Relaxed structures from a DFT study of Ge on As's site at the As core of the 30° Shockley partial in GaAs (F-43m)

They can include metastable forms and reference structures, such as a clean host or a free molecule. Learned potentials proposed many of the starting structures, and made any amorphous part.

The defect in the dipole's cell (As287Ga288Ge, charge -2, net moment 1 μB), relaxed in r2SCAN:
576
Lattice="21.4436 -19.6645 0.9696 20.3312 19.6645 -0.8532 0 0 16.0337" pbc="T T T"
As 12.493 9.407 -0.363
Ga 28.727 10.231 -0.283
As 17.194 6.13 -0.188
As 24.151 6.123 -0.152
Ga 19.512 6.94 -0.153
Ga 26.457 6.94 -0.204
As 19.489 9.395 -0.164
As 26.429 9.389 -0.207
Ga 14.827 10.214 -0.235
Ga 21.805 10.21 -0.156
As 14.854 12.676 -0.206
Ga 24.215 3.672 -0.099
As 21.808 12.663 -0.119
Ga 17.186 13.487 -0.13
Ga 24.121 13.484 -0.146
As 24.148 15.936 -0.071
Ga 15.198 0.398 0.049
As 17.247 15.942 -0.044
Ga 19.579 16.776 -0.015
As 12.957 -0.453 0.097
Ga 26.858 -2.857 0.235
Ga 12.973 -2.908 0.278
As 31.642 -3.583 0.394
Ga 10.74 -6.297 0.474
Ga 31.622 -6.065 0.493
As 10.751 -3.902 0.466
As 8.398 -7.006 0.599
Ga 6.12 -2.889 0.719
Ga 33.999 -2.806 0.862
As 6.14 -0.419 0.886
Ga 3.908 0.433 0.983
As 41.202 -0.424 1.109
Ga 38.921 0.412 1.166
As 4.221 2.882 1.212
As 34.16 -0.364 1.281
Ga 6.59 3.685 1.283
As 6.637 6.147 1.379
Ga 34.489 3.746 1.509
As 34.529 6.186 1.54
Ga 8.985 6.929 1.55
Ga 11.327 10.255 1.614
As 9.57 -0.623 1.738
As 11.421 2.794 1.665
As 32.189 2.996 1.676
As 13.686 6.125 1.714
Ga 29.909 6.999 1.674
As 29.894 9.435 1.697
Ga 13.731 3.661 1.785
As 27.622 6.136 1.792
Ga 16.011 6.941 1.801
As 15.999 9.4 1.782
As 22.964 9.392 1.844
Ga 18.324 10.213 1.838
Ga 25.275 10.21 1.806
As 25.271 12.658 1.839
As 18.434 2.856 1.903
As 25.38 2.857 1.91
Ga 20.742 3.671 1.916
Ga 27.677 3.681 1.85
As 20.681 6.125 1.86
Ga 22.992 6.94 1.853
As 18.34 12.669 1.876
Ga 20.661 13.488 1.896
As 23.219 -0.419 2.048
As 30.04 -0.407 1.954
Ga 11.749 0.364 2.045
Ga 25.517 0.404 2.009
As 20.71 15.943 1.98
Ga 23.03 16.775 1.96
As 16.304 -0.42 2.094
Ga 18.588 0.405 2.059
As 18.726 -16.789 2.212
Ga 21.041 -15.959 2.18
As 21.043 -3.686 2.189
Ga 16.408 -2.872 2.209
Ga 23.353 -2.87 2.191
As 21.107 -13.502 2.254
Ga 16.5 -12.669 2.314
Ga 23.429 -12.685 2.266
As 16.504 -10.22 2.336
As 23.45 -10.227 2.291
Ga 18.813 -9.406 2.292
Ga 25.776 -9.413 2.336
As 18.791 -6.954 2.273
As 25.767 -6.955 2.307
Ga 14.161 -6.158 2.345
Ga 21.101 -6.138 2.257
As 14.121 -3.71 2.289
As 28.05 -3.677 2.283
Ga 30.371 -2.819 2.32
Ga 28.092 -6.134 2.377
Ga 9.575 -2.983 2.402
Ga 32.168 0.656 2.377
As 30.449 -10.255 2.48
Ga 11.885 -9.45 2.465
As 11.875 -7.019 2.488
As 32.792 -6.932 2.534
Ga 7.246 -6.185 2.619
As 7.263 -3.747 2.675
Ga 35.134 -6.149 2.757
As 35.189 -3.691 2.844
Ga 7.53 0.382 2.774
Ga 37.546 -2.89 2.941
As 2.809 -0.425 2.981
Ga 0.536 0.419 3.041
As 37.783 -0.437 3.154
Ga 35.503 0.365 3.249
As 7.801 2.816 3.272
As 35.616 2.854 3.463
Ga 10.176 3.583 3.596
As 10.163 6.074 3.584
Ga 33.381 6.991 3.565
As 12.494 9.407 3.645
Ga 31.083 3.85 3.691
As 31.051 6.263 3.682
Ga 12.491 6.929 3.692
Ga 28.74 10.235 3.722
As 14.93 2.851 3.833
As 28.84 2.863 3.842
As 17.191 6.126 3.821
Ga 26.465 6.954 3.801
As 19.491 9.395 3.844
As 26.435 9.403 3.8
Ga 14.825 10.22 3.774
As 14.847 12.684 3.805
As 21.915 2.854 3.932
Ga 17.248 3.67 3.886
Ga 24.216 3.673 3.908
As 24.159 6.127 3.855
Ga 19.51 6.94 3.856
Ga 21.809 10.214 3.852
As 21.821 12.669 3.887
Ga 17.18 13.489 3.883
Ga 24.137 13.493 3.86
As 24.185 15.948 3.932
Ga 22.057 0.403 4.043
Ga 28.911 0.383 3.979
As 17.236 15.945 3.977
Ga 19.567 16.775 4
As 12.797 -0.441 4.128
As 19.766 -0.417 4.065
As 26.627 -0.42 4.056
Ga 15.09 0.402 4.062
As 22.183 -16.783 4.177
Ga 17.578 -15.964 4.235
Ga 24.519 -15.957 4.19
As 17.576 -3.69 4.216
As 24.53 -3.691 4.219
Ga 19.874 -2.869 4.183
As 17.641 -13.506 4.301
As 24.586 -13.499 4.273
Ga 19.952 -12.685 4.267
Ga 26.922 -12.687 4.341
As 19.967 -10.228 4.293
Ga 22.284 -9.411 4.292
As 15.328 -6.962 4.34
As 22.266 -6.956 4.271
Ga 17.629 -6.14 4.279
Ga 24.586 -6.144 4.296
Ga 12.945 -2.89 4.282
Ga 26.847 -2.865 4.252
As 13.052 -10.241 4.444
As 26.951 -10.222 4.355
Ga 15.35 -9.408 4.352
As 29.297 -6.932 4.408
As 31.657 -3.582 4.399
Ga 29.286 -9.408 4.459
Ga 10.691 -6.153 4.475
Ga 31.628 -6.066 4.499
As 10.654 -3.697 4.472
As 8.393 -6.988 4.608
Ga 6.177 -2.891 4.726
As 6.382 -0.428 4.827
Ga 34.038 -2.845 4.855
Ga 4.077 0.41 4.937
Ga 32.252 0.651 4.86
As 41.15 -0.425 5.14
Ga 38.865 0.413 5.209
As 4.251 2.87 5.208
As 34.372 -0.432 5.278
Ga 6.612 3.66 5.275
As 6.65 6.13 5.371
Ga 34.51 3.751 5.486
As 34.538 6.189 5.545
As 32.227 2.975 5.639
Ga 8.992 6.921 5.556
Ga 11.327 10.254 5.622
As 11.397 2.796 5.685
As 13.681 6.118 5.727
Ga 29.904 7.013 5.712
As 29.891 9.448 5.718
Ga 13.721 3.65 5.803
Ga 27.669 3.688 5.828
As 27.618 6.143 5.8
Ga 16.008 6.938 5.809
As 15.999 9.398 5.788
Ga 18.326 10.21 5.845
Ga 25.273 10.208 5.817
As 30.24 -0.35 5.948
As 18.434 2.856 5.912
As 25.374 2.858 5.919
Ga 20.742 3.67 5.924
As 20.681 6.124 5.867
Ga 22.992 6.939 5.858
As 22.963 9.391 5.852
As 18.346 12.666 5.88
As 25.267 12.655 5.853
Ga 20.668 13.49 5.9
Ga 18.583 0.405 6.043
Ga 25.481 0.404 6.046
As 20.725 15.945 5.979
Ga 23.048 16.782 5.958
As 16.296 -0.419 6.065
As 23.194 -0.422 6.074
Ga 11.599 0.365 6.117
As 18.716 -16.788 6.225
Ga 21.036 -15.959 6.193
As 21.039 -3.687 6.203
Ga 16.4 -2.871 6.206
Ga 23.348 -2.872 6.203
As 21.104 -13.502 6.265
Ga 16.506 -12.665 6.32
Ga 23.427 -12.681 6.276
As 16.506 -10.217 6.348
As 23.452 -10.223 6.3
Ga 18.813 -9.404 6.303
Ga 25.779 -9.408 6.347
As 18.788 -6.952 6.287
As 25.776 -6.947 6.315
Ga 14.158 -6.15 6.344
Ga 21.098 -6.139 6.269
As 14.11 -3.702 6.285
As 28.074 -3.658 6.288
Ga 30.399 -2.783 6.318
Ga 11.879 -9.432 6.448
As 11.864 -6.995 6.446
Ga 28.104 -6.12 6.383
As 30.451 -10.262 6.488
As 32.789 -6.933 6.544
Ga 7.239 -6.189 6.639
Ga 9.542 -2.966 6.56
As 7.243 -3.756 6.717
Ga 35.129 -6.148 6.776
As 35.174 -3.689 6.879
As 2.878 -0.416 6.928
Ga 7.41 0.397 6.933
Ga 37.526 -2.879 6.96
As 9.583 -0.602 7.04
Ga 0.591 0.416 7.003
As 37.699 -0.419 7.205
Ga 35.407 0.443 7.336
As 7.768 2.833 7.3
As 35.599 2.9 7.483
Ga 10.157 3.576 7.622
As 10.158 6.069 7.599
Ga 33.375 6.993 7.567
Ga 31.084 3.732 7.676
As 31.071 6.182 7.679
Ga 12.486 6.927 7.703
As 12.494 9.405 7.653
Ga 28.727 10.242 7.734
As 14.937 2.845 7.844
As 28.812 2.887 7.84
As 17.192 6.13 7.83
Ga 26.458 6.944 7.813
As 26.43 9.394 7.811
Ga 14.827 10.214 7.782
As 14.855 12.676 7.811
Ga 28.997 0.443 7.912
As 21.912 2.852 7.942
Ga 17.246 3.674 7.894
Ga 24.215 3.673 7.918
As 24.152 6.125 7.865
Ga 19.511 6.941 7.864
As 19.49 9.395 7.853
Ga 21.807 10.212 7.861
As 21.813 12.667 7.898
Ga 17.188 13.487 7.886
Ga 24.127 13.491 7.872
As 24.162 15.943 7.947
As 26.699 -0.408 8.032
As 17.252 15.943 7.972
Ga 19.585 16.776 8
As 12.894 -0.435 8.114
As 19.726 -0.416 8.078
Ga 15.155 0.393 8.068
Ga 22.023 0.4 8.06
As 22.197 -16.786 8.177
Ga 17.579 -15.959 8.249
Ga 24.533 -15.964 8.191
As 17.557 -3.684 8.225
As 24.54 -3.683 8.225
Ga 19.859 -2.868 8.192
As 17.64 -13.502 8.311
As 24.593 -13.504 8.273
Ga 19.953 -12.683 8.277
Ga 26.931 -12.703 8.34
As 19.971 -10.227 8.302
Ga 22.287 -9.409 8.3
As 15.312 -6.957 8.349
As 22.272 -6.954 8.278
Ga 17.616 -6.136 8.287
Ga 24.592 -6.138 8.302
Ga 12.951 -2.889 8.294
Ga 26.859 -2.857 8.252
As 13.033 -10.226 8.445
As 26.953 -10.234 8.359
Ga 15.339 -9.406 8.359
As 29.294 -6.936 8.416
As 31.642 -3.584 8.41
Ga 29.286 -9.412 8.465
Ga 10.73 -6.25 8.491
Ga 31.622 -6.067 8.51
As 10.716 -3.845 8.495
As 8.397 -6.993 8.62
Ga 6.135 -2.871 8.752
Ga 33.999 -2.807 8.878
As 6.219 -0.407 8.923
Ga 3.962 0.42 8.987
As 41.213 -0.424 9.117
Ga 38.93 0.411 9.178
As 4.23 2.875 9.228
As 34.159 -0.365 9.297
Ga 6.598 3.667 9.3
As 6.642 6.135 9.39
Ga 34.489 3.747 9.524
As 34.528 6.188 9.553
Ga 8.987 6.924 9.567
Ga 11.328 10.254 9.63
As 11.411 2.79 9.699
As 32.189 2.996 9.692
As 13.683 6.122 9.734
Ga 29.909 7.002 9.689
As 29.893 9.438 9.712
Ga 13.722 3.657 9.808
As 27.622 6.137 9.808
Ga 16.009 6.94 9.819
As 15.999 9.399 9.799
Ga 25.272 10.208 9.825
As 18.428 2.855 9.921
As 25.381 2.857 9.926
Ga 20.738 3.669 9.933
Ga 27.677 3.682 9.867
As 20.678 6.123 9.877
Ga 22.989 6.938 9.87
As 22.962 9.39 9.861
Ga 18.324 10.212 9.855
As 18.341 12.669 9.892
As 25.266 12.655 9.859
Ga 20.662 13.489 9.912
As 9.509 -0.615 9.979
As 30.041 -0.407 9.97
Ga 25.517 0.404 10.024
As 20.714 15.944 9.996
Ga 23.035 16.778 9.978
As 16.27 -0.415 10.117
As 23.219 -0.419 10.062
Ga 11.699 0.356 10.105
Ga 18.563 0.404 10.076
As 18.73 -16.79 10.227
Ga 21.045 -15.961 10.195
As 21.042 -3.686 10.204
Ga 16.392 -2.867 10.227
Ga 23.352 -2.87 10.207
As 21.109 -13.504 10.269
Ga 16.5 -12.668 10.329
Ga 23.432 -12.687 10.28
As 23.452 -10.229 10.306
Ga 18.812 -9.404 10.307
Ga 25.777 -9.415 10.349
As 18.789 -6.953 10.288
As 25.768 -6.957 10.322
Ga 21.1 -6.138 10.273
As 14.101 -3.694 10.309
As 28.051 -3.678 10.3
Ga 30.371 -2.82 10.336
As 16.504 -10.219 10.351
Ga 14.151 -6.145 10.362
Ga 28.093 -6.135 10.393
Ga 32.167 0.656 10.394
As 30.45 -10.259 10.496
Ga 11.88 -9.436 10.477
As 11.864 -7.002 10.501
As 32.792 -6.933 10.55
Ga 9.556 -2.971 10.491
Ga 7.239 -6.187 10.645
As 7.252 -3.753 10.712
Ga 35.135 -6.149 10.773
As 35.19 -3.691 10.86
Ga 7.519 0.387 10.932
Ga 37.547 -2.89 10.955
As 2.828 -0.421 10.984
Ga 0.55 0.417 11.046
As 37.786 -0.437 11.165
Ga 35.505 0.366 11.262
As 7.788 2.833 11.313
As 35.616 2.854 11.477
Ga 10.169 3.584 11.63
As 10.162 6.075 11.605
Ga 33.381 6.992 11.577
Ga 31.083 3.85 11.707
As 31.051 6.263 11.697
Ga 12.489 6.93 11.711
As 12.494 9.408 11.662
Ga 28.738 10.229 11.739
As 17.187 6.124 11.839
Ga 26.463 6.951 11.818
As 26.433 9.398 11.817
Ga 14.825 10.221 11.791
As 14.847 12.684 11.822
As 14.924 2.847 11.854
As 21.914 2.853 11.947
As 28.84 2.863 11.858
Ga 17.241 3.666 11.905
Ga 24.215 3.671 11.924
As 24.158 6.124 11.871
Ga 19.507 6.937 11.873
As 19.489 9.393 11.861
Ga 21.806 10.211 11.869
As 21.816 12.666 11.905
Ga 17.18 13.489 11.899
Ga 24.131 13.49 11.881
Ga 28.912 0.383 11.995
As 17.235 15.945 11.992
As 24.176 15.945 11.956
Ga 19.566 16.776 12.014
As 19.762 -0.418 12.073
As 26.627 -0.421 12.071
Ga 15.056 0.395 12.101
Ga 22.054 0.401 12.055
As 22.185 -16.785 12.192
Ga 17.579 -15.965 12.249
Ga 24.521 -15.959 12.205
As 17.572 -3.69 12.227
As 24.53 -3.692 12.234
Ga 19.871 -2.87 12.197
As 12.754 -0.428 12.206
As 17.642 -13.506 12.315
As 24.588 -13.5 12.287
Ga 19.953 -12.685 12.282
As 19.968 -10.228 12.308
Ga 22.284 -9.412 12.307
As 22.267 -6.957 12.286
Ga 17.627 -6.14 12.293
Ga 24.586 -6.145 12.311
Ga 12.926 -2.878 12.312
Ga 26.847 -2.865 12.268
Ga 26.923 -12.688 12.35
As 26.951 -10.223 12.368
Ga 15.349 -9.407 12.365
As 15.326 -6.961 12.351
As 29.298 -6.933 12.423
As 31.658 -3.582 12.415
As 13.051 -10.241 12.452
Ga 29.287 -9.408 12.474
Ga 10.69 -6.16 12.507
Ga 31.628 -6.066 12.515
As 10.649 -3.716 12.535
As 8.391 -6.997 12.628
Ga 6.167 -2.897 12.765
Ga 34.039 -2.844 12.871
As 6.317 -0.432 12.91
Ga 32.253 0.651 12.876
Ga 4.036 0.415 12.977
As 41.152 -0.423 13.147
Ga 38.867 0.413 13.22
As 4.24 2.875 13.229
As 34.375 -0.431 13.292
Ga 6.596 3.683 13.299
As 6.643 6.147 13.391
Ga 34.511 3.751 13.501
As 34.537 6.19 13.559
Ga 8.989 6.928 13.573
Ga 11.327 10.256 13.639
As 11.396 2.789 13.71
As 32.227 2.975 13.655
As 13.681 6.12 13.745
Ga 29.904 7.008 13.729
As 29.892 9.441 13.734
Ga 13.712 3.653 13.819
Ga 27.668 3.685 13.845
As 27.617 6.139 13.817
Ga 16.007 6.939 13.827
As 15.998 9.398 13.805
Ga 25.267 10.198 13.833
As 18.435 2.854 13.927
As 25.374 2.856 13.935
Ga 20.742 3.668 13.941
As 20.679 6.121 13.883
Ga 22.99 6.934 13.875
As 22.958 9.384 13.869
Ga 18.324 10.21 13.862
As 25.256 12.641 13.871
As 18.343 12.665 13.897
Ga 20.663 13.488 13.917
As 30.241 -0.35 13.964
As 20.714 15.943 13.997
Ga 23.033 16.781 13.977
As 16.31 -0.424 14.076
As 23.194 -0.423 14.086
Ga 18.592 0.403 14.056
Ga 25.481 0.403 14.061
As 18.715 -16.788 14.24
Ga 21.035 -15.959 14.207
As 21.039 -3.688 14.216
Ga 16.404 -2.875 14.223
Ga 23.348 -2.873 14.218
Ga 11.546 0.354 14.24
As 21.104 -13.502 14.28
Ga 16.506 -12.666 14.334
Ga 23.427 -12.681 14.29
As 23.452 -10.222 14.315
Ga 18.814 -9.405 14.317
As 18.789 -6.954 14.3
As 25.775 -6.948 14.331
Ga 21.099 -6.14 14.284
As 14.117 -3.71 14.296
As 28.074 -3.658 14.304
Ga 30.399 -2.783 14.335
As 16.506 -10.218 14.361
Ga 25.779 -9.408 14.361
Ga 14.161 -6.157 14.36
Ga 28.104 -6.12 14.399
As 30.45 -10.257 14.505
Ga 11.883 -9.449 14.463
As 11.874 -7.019 14.462
As 32.789 -6.931 14.561
Ga 9.538 -2.965 14.627
Ga 7.228 -6.209 14.655
As 7.242 -3.785 14.738
Ga 35.129 -6.147 14.793
As 35.174 -3.688 14.896
Ga 37.526 -2.878 14.976
As 2.84 -0.417 14.958
Ga 0.564 0.418 15.025
Ga 7.373 0.414 14.987
Ge 9.506 -0.614 15.196
As 37.701 -0.418 15.219
As 7.741 2.855 15.322
Ga 35.409 0.444 15.351
As 35.599 2.901 15.499
Ga 10.141 3.585 15.627
As 10.154 6.076 15.616
Ga 33.376 6.987 15.585
Ga 31.084 3.73 15.693
As 31.071 6.18 15.696
Ga 12.484 6.93 15.718
Ga 28.997 0.442 15.929
As 14.943 2.845 15.856
As 28.812 2.886 15.857
Ga 17.25 3.675 15.91
As 26.697 -0.409 16.049
As 21.913 2.851 15.958
As 19.737 -0.418 16.091
Ga 22.03 0.399 16.075
As 22.188 -16.784 16.196
Ga 24.523 -15.958 16.208
As 17.565 -3.689 16.239
As 24.539 -3.684 16.241
Ga 19.865 -2.869 16.208
Ga 17.579 -15.959 16.265
As 17.64 -13.501 16.327
As 24.588 -13.499 16.291
Ga 19.952 -12.683 16.293
As 19.97 -10.226 16.318
Ga 22.287 -9.409 16.317
As 22.272 -6.954 16.295
Ga 17.621 -6.141 16.304
Ga 24.591 -6.139 16.318
Ga 26.925 -12.694 16.359
As 26.951 -10.227 16.378
Ga 15.341 -9.413 16.375
As 15.318 -6.964 16.363
As 29.293 -6.933 16.433
As 13.036 -10.235 16.464
Ga 29.285 -9.408 16.482
